Simulation summary

Calculations on antifluorite Rh2As with PBEsol (remark: not checked against measurements) yield an AFS (sum of spin-up and spin-down) of 29.8 Å⁻², an average carrier speed at the Fermi level of 8.22 ×10⁵ m/s and a g(EF), electronic density of states per atom at the Fermi level of 0.345 states/(eV atom).